Compound, Case, Method, Remark, Molecular adsorption energy (negative if bound) [eV]
a-SiO2 with a surface OH coverage of 4.1 per nm², "tricarbonyl(trimethylenemethane)ruthenium adsorbed on a full inhibitor layer of butyl(dimethylamino)dimethylsilane (bound by SiMe2(nBu)(NMe2) + H* → SiC6H15* + C2H7N; 2.1 per nm²), less one molecule per cell,, lateral cell area: 1.45 nm²", ωB97M-V//r²SCAN+rVV10, not checked against measurements; one patch of a glass that a learned potential made; the slab has a lower form, -0.74
bare W(110), "TaCl5 adsorbed, 1.13 nm² cell", rev-vdW-DF2//r²SCAN+rVV10, this method missed its lab check on desorption, -4.07
amorphous Si3N4 with 4.3 NH2 and 4.3 NH per nm², "(benzene)(1,3-cyclohexadiene)ruthenium adsorbed, 1.16 nm² cell", HSE06-D3(BJ)//r²SCAN+rVV10, not checked against measurements; one patch of a glass that a learned potential made; the slab has a lower form, -1.03
clean (0001) surface of ruthenium, "tetrakis(dimethylamido)hafnium adsorbed on a full inhibitor layer of iodoethane (bound by EtI → C2H4* + I* + ½ H2; 2.5 per nm²), less one molecule per cell,, lateral cell area: 1.57 nm²", r²SCAN+rVV10, "not checked against measurements; the inhibitors move aside, over an unknown barrier", -1.28
a-Al2O3 with a surface OH coverage of 7.2 per nm², "bis(tert-butylimido)bis(dimethylamido)molybdenum adsorbed on a full inhibitor layer of ethanol (bound by EtOH + OH* → C2H5O* + H2O; 5.4 per nm²), lateral cell area: 1.11 nm²", optB88-vdW//r²SCAN+rVV10, not checked against measurements; crowded by its periodic images; one patch of a glass that a learned potential made; the slab has a lower form, -1.20